crystal	space group	system	theory	remark	net magnetization [μ_B/atom]
SrMn2P2	P-3m1	on the lattice of CaMn2P2	r2SCAN meta-GGA	-	1.16
Mo$_2$SSe$_2$Te	P3m1	in the unit cell of Sn$_2$SSe$_2$Te	HSE06 hybrid DFT	-	0.69
InCdCrF$_6$	P312	-	r2SCAN+SOC	-	0.33
Co$_3$Si	Pm-3m	-	HISS	-	1.23
L12 Pd$_3$Cr	Pm-3m	-	r2SCAN+SOC	not the ground state	0.79
Fe$_3$Co$_2$	C2/m	-	r2SCAN+SOC	-	2.39
Pt$_8$Co	I4/mmm	(001) biaxial strain, ε = -0.75%	r2SCAN meta-GGA	-	0.45
tau-AlMn	P4/mmm	(110) biaxial strain, ε = -2.4%	rev-vdW-DF2	-	1.09
VCsTe$_2$	C2/c	-	DFT (PBEsol)	-	0.13
Mo$_3$TiS$_5$Se$_3$	P3m1	in the unit cell of TiSn$_3$S$_5$Se$_3$	DFT (PBEsol)	-	0.00
ScRh2Ni	P4/mmm	on the lattice of ScRh2Pt	HSE06 hybrid DFT	-	0.38
FeNaCs$_2$Cl$_6$ double perovskite	Fm-3m	-	mBEEF	-	0.50
NbFe4Au	F-43m	-	r2SCAN+rVV10	-	1.42
CuGdOSe	P4/nmm	uniaxially strained by +2.25% along [100], zero transverse strain	HSE06 hybrid DFT	-	1.75
AlCoIrZr	F-43m	(001) biaxial strain, ε = +2.4%	DFT (PBEsol)	-	0.25
AlFeO$_4$	P2$_1$/c	in the unit cell of RuAlO$_4$	DFT (PBEsol)	-	0.50